Simulation summary

Q: What does r2SCAN give for tetragonal LaIr2B2N (space group I4/mmm, no. 139)?
A: The B 2p electron count per atom (filled states) is 2.2, the boron 2p band centre (filled states only, Fermi level at zero) is -5.28 eV, the N 2p electron count per atom (filled states) is 4.1 and the nitrogen 2p band centre (filled states only, Fermi level at zero) is -5.25 eV.

Task: estimate the r2SCAN result for hexagonal HfNb3S6 (space group P6322, no. 182).
Answer: Hf 5d electron count per atom (filled states) 2.9, Nb 4d electron count per atom (filled states) 4.2, niobium 4d band centre (filled states only, Fermi level at zero) -3.99 eV, S 3p electron count per atom (filled states) 4.4 and sulfur 3p band centre (filled states only, Fermi level at zero) -5.09 eV

Q: What does r2SCAN give for Li4RuO5 (space group C2/c)?
A: The Ru 4d electron count per atom (filled states) is 5.4, the occupied Ru 4d band center relative to the valence band maximum is -5.25 eV, the O 2p electron count per atom (filled states) is 5.0 and the occupied O 2p band center relative to the valence band maximum is -3.01 eV.

Q: What does r2SCAN give for rhombohedral Li4SnSb2 (space group R-3m, no. 166)?
A: The Sn 5s electron count per atom (filled states) is 1.9, the occupied Sn 5s band center relative to the valence band maximum is -6.27 eV, the Sn 5p electron count per atom (filled states) is 2.4, the Sb 5s electron count per atom (filled states) is 1.7, the occupied Sb 5s band center relative to the valence band maximum is -8.89 eV and the Sb 5p electron count per atom (filled states) is 4.3.

Task: estimate the r2SCAN result for trigonal Ba5Ir2O9 (space group P321, no. 150).
Answer: Ba 5p electron count per atom (filled states) 5.9, occupied Ba 5p band center relative to the valence band maximum -12.25 eV, Ir 5d electron count per atom (filled states) 6.7, occupied Ir 5d band center relative to the valence band maximum -3.64 eV, O 2p electron count per atom (filled states) 5.1 and occupied O 2p band center relative to the valence band maximum -3.29 eV

Q: What does r2SCAN give for monoclinic La2W3Si4 (space group P21/c, no. 14)?
A: The Si 3p electron count per atom (filled states) is 2.8 and the silicon 3p band centre (filled states only, Fermi level at zero) is -3.53 eV.

Task: estimate the r2SCAN result for cubic Zr3Ni6Ga2 (space group Im-3m, no. 229).
Answer: Zr 4d electron count per atom (filled states) 3.1, zirconium 4d band centre (filled states only, Fermi level at zero) -2.31 eV, Ni 3d electron count per atom (filled states) 8.8, nickel 3d band centre (filled states only, Fermi level at zero) -2.29 eV, Ga 4s electron count per atom (filled states) 1.2 and gallium 4s band centre (filled states only, Fermi level at zero) -7.56 eV

Q: What does r2SCAN give for monoclinic PtRhF6 (space group C2, no. 5)?
A: The Pt 5d electron count per atom (filled states) is 7.8, the occupied Pt 5d band center relative to the valence band maximum is -3.16 eV, the Rh 4d electron count per atom (filled states) is 7.0, the occupied Rh 4d band center relative to the valence band maximum is -2.44 eV, the F 2p electron count per atom (filled states) is 5.5 and the occupied F 2p band center relative to the valence band maximum is -5.21 eV.

Q: What does r2SCAN+rVV10 give for monoclinic La6Pt2AsSe3 (space group C2/m, no. 12)?
A: The La 5d electron count per atom (filled states) is 2.0, the lanthanum 5d band centre (filled states only, Fermi level at zero) is -2.92 eV, the La 4f electron count per atom (filled states) is 0.2, the lanthanum 4f band centre (filled states only, Fermi level at zero) is -2.64 eV, the Pt 5d electron count per atom (filled states) is 8.9 and the platinum 5d band centre (filled states only, Fermi level at zero) is -3.75 eV.

Q: What does r2SCAN give for rhombohedral BaPd2Ge (space group R-3m, no. 166)?
A: The Ge 4p electron count per atom (filled states) is 3.2 and the germanium 4p band centre (filled states only, Fermi level at zero) is -3.00 eV.

Task: estimate the r2SCAN result for monoclinic Cs2SiH4F2 (space group C2/m, no. 12).
Answer: F 2p electron count per atom (filled states) 5.7 and occupied F 2p band center relative to the valence band maximum -4.88 eV

Q: What does r2SCAN give for tetragonal YNi2Si2 (space group I4/mmm, no. 139)?
A: The Y 4d electron count per atom (filled states) is 2.2, the yttrium 4d band centre (filled states only, Fermi level at zero) is -2.90 eV, the Ni 3d electron count per atom (filled states) is 8.9, the nickel 3d band centre (filled states only, Fermi level at zero) is -2.36 eV, the Si 3p electron count per atom (filled states) is 3.1 and the silicon 3p band centre (filled states only, Fermi level at zero) is -3.68 eV.

Task: estimate the r2SCAN result for orthorhombic Sr4Ag3Zn (space group Pmm2, no. 25).
Answer: Ag 4d electron count per atom (filled states) 9.9, silver 4d band centre (filled states only, Fermi level at zero) -5.05 eV, Zn 3d electron count per atom (filled states) 10 and zinc 3d band centre (filled states only, Fermi level at zero) -7.41 eV

Q: What does r2SCAN+rVV10 give for Cs2KPtO2 (space group Pnnm)?
A: The O 2p electron count per atom (filled states) is 5.2 and the occupied O 2p band center relative to the valence band maximum is -3.37 eV.

Q: What does r2SCAN give for monoclinic MgZn2TeO6 (space group C2/c, no. 15)?
A: The O 2p electron count per atom (filled states) is 5.2 and the occupied O 2p band center relative to the valence band maximum is -2.49 eV.

Task: estimate the r2SCAN result for orthorhombic ScTiGe4 (space group Amm2, no. 38).
Answer: Sc 3d electron count per atom (filled states) 2.0, scandium 3d band centre (filled states only, Fermi level at zero) -2.12 eV, Ti 3d electron count per atom (filled states) 3.0, titanium 3d band centre (filled states only, Fermi level at zero) -1.90 eV, Ge 4s electron count per atom (filled states) 1.4 and germanium 4s band centre (filled states only, Fermi level at zero) -8.65 eV

Q: What does r2SCAN+rVV10 give for monoclinic BaSeS2 (space group C2/c, no. 15)?
A: The Ba 5p electron count per atom (filled states) is 6.0, the occupied Ba 5p band center relative to the valence band maximum is -12.68 eV, the Se 4p electron count per atom (filled states) is 4.1, the S 3p electron count per atom (filled states) is 4.8 and the occupied S 3p band center relative to the valence band maximum is -2.58 eV.

Q: What does r2SCAN give for orthorhombic NiPdTe (space group Pnma, no. 62)?
A: The Te 5p electron count per atom (filled states) is 4.2 and the tellurium 5p band centre (filled states only, Fermi level at zero) is -5.11 eV.

Task: estimate the r2SCAN result for rhombohedral Pd6Zn (space group R-3m, no. 166).
Answer: Pd 4d electron count per atom (filled states) 9.4, palladium 4d band centre (filled states only, Fermi level at zero) -2.40 eV, Zn 3d electron count per atom (filled states) 10 and zinc 3d band centre (filled states only, Fermi level at zero) -6.86 eV

Task: estimate the r2SCAN+rVV10 result for triclinic C16H16N2O (space group P-1, no. 2).
Answer: C 2p electron count per atom (filled states) 2.8, occupied C 2p band center relative to the valence band maximum -5.63 eV, H 1s electron count per atom (filled states) 0.7, occupied H 1s band center relative to the valence band maximum -6.27 eV, O 2p electron count per atom (filled states) 4.6 and occupied O 2p band center relative to the valence band maximum -3.27 eV

Task: estimate the r2SCAN result for monoclinic La3Co2Al3 (space group C2/m, no. 12).
Answer: La 5d electron count per atom (filled states) 2.4, lanthanum 5d band centre (filled states only, Fermi level at zero) -2.14 eV, La 4f electron count per atom (filled states) 0.2, lanthanum 4f band centre (filled states only, Fermi level at zero) -1.30 eV, Co 3d electron count per atom (filled states) 8.0 and cobalt 3d band centre (filled states only, Fermi level at zero) -1.64 eV

Q: What does r2SCAN give for orthorhombic Y3Ni3Zn (space group Cmcm, no. 63)?
A: The Y 4d electron count per atom (filled states) is 2.3, the yttrium 4d band centre (filled states only, Fermi level at zero) is -2.10 eV, the Ni 3d electron count per atom (filled states) is 8.9, the nickel 3d band centre (filled states only, Fermi level at zero) is -2.01 eV, the Zn 3d electron count per atom (filled states) is 9.9 and the zinc 3d band centre (filled states only, Fermi level at zero) is -7.32 eV.

Task: estimate the r2SCAN+rVV10 result for PdSnS3 (space group C2/m).
Answer: Pd 4d electron count per atom (filled states) 8.9, occupied Pd 4d band center relative to the valence band maximum -2.32 eV, Sn 5s electron count per atom (filled states) 1.2, occupied Sn 5s band center relative to the valence band maximum -8.49 eV, Sn 5p electron count per atom (filled states) 2.0 and S 3p electron count per atom (filled states) 4.5

Q: What does r2SCAN+U give for triclinic LiIn2TiCl6 (space group P-1, no. 2)?
A: The In 5s electron count per atom (filled states) is 2.0, the occupied In 5s band center relative to the valence band maximum is -2.28 eV, the In 5p electron count per atom (filled states) is 0.7, the Ti 3d electron count per atom (filled states) is 2.4, the occupied Ti 3d band center relative to the valence band maximum is -2.67 eV and the Cl 3p electron count per atom (filled states) is 5.5.